Calculated properties

trigonal Ba5V5O14 (P-3m1, trigonal) was studied in Meep, on r2SCAN with the gap of HSE06, where its 365 nm extinction ratio as a wire-grid polarizer equals 0.5 dB and its 365 nm transmittance as a wire-grid polarizer equals 94 %.
As measured, BiTaO4 (phase not stated) has a density of 9.149 g/cm³ (from XRD lattice parameters). alpha-bismuth orthotantalate was studied in r2SCAN, where its volumetric mass density equals 9.06 g/cm³, its energy above the convex hull of competing phases equals -32 meV/atom and its cohesive energy equals 6.03 eV per atom.
Within r2SCAN+rVV10, tetragonal Tl2HgSnSe4 (I-42m, tetragonal) is found to have a net magnetization of 0.00 μB/atom.
D-type erbium pyrosilicate was studied in HSE06 (remark: 4f levels left out), where its calculated minimum direct band gap equals 6.78 eV.
Within r2SCAN, cubic GdPt3 (Pm-3m, cubic) is found to have a maximum local magnetic moment of 7.01 Bohr magnetons, a volume magnetization μ_0M of 0.00 T, an unsigned degree of spin polarisation at E_F of 0.00 % and a min(E_non-FM) − E_FM of -5 meV per magnetic atom.
Within r2SCAN, KPrTe4 (P4/nbm) is found to have a phonon thermal conductivity κ_ph in the direction where it is highest, from the Boltzmann equation with r2SCAN at 300 K of 1.51 W/m·K.
pyrite-type MgSe2 (Pa-3, cubic) was studied in perturbation theory (r2SCAN), where its ε_∞ used in AMSET equals 6.4.
Within strained cells' stresses (r2SCAN), monoclinic Ag2HgGeTe3S (Cm, monoclinic) is found to have a longitudinal elastic stiffness given to AMSET of 47 GPa.
tetragonal BaCdSbH (P4/nmm, tetragonal) was studied in r2SCAN+rVV10, where its volumetric mass density equals 6.19 g/cm³, its energy above the convex hull of competing phases equals 45 meV/atom and its cohesive energy equals 2.90 eV per atom.
orthorhombic Sc3Ge4 (Cmcm, orthorhombic) was studied in r2SCAN, where its CIELAB a* − b* equals 2.9.
orthorhombic Sc4AsS3 (Cmmm, orthorhombic) (spin-orbit: if heavy) was studied in phonons alone in r2SCAN, at 300 K, where its ρ_ph(300 K) equals 27.12 μΩ·cm and its electron mean free path λ at 300 K (r2SCAN, with any SOC correction) equals 4.5 nm.
rhombohedral TlBS2 (R-3m, rhombohedral) was studied in r2SCAN, where its BTE-calculated LTC along the a axis at 300 K using r2SCAN equals 1.10 W/m·K, its b-axis κ_l at T = 300 K obtained by solving the BTE with the r²SCAN functional equals 1.10 W/m·K, its lattice thermal conductivity along the c axis at 300 K (BTE, r2SCAN) equals 0.32 W/m·K, its phonon mean free path at 50% cumulative lattice thermal conductivity at 300 K (BTE, r2SCAN) equals 3.2 nm, its directionally averaged lattice thermal conductivity κ_l at 300 K for a monoisotopic composition (Peierls–Boltzmann equation, r2SCAN) equals 0.85 W/m·K and its r2SCAN BTE 4ph share of heat-carrying phonon scattering at T = 300 K equals 18.5 %.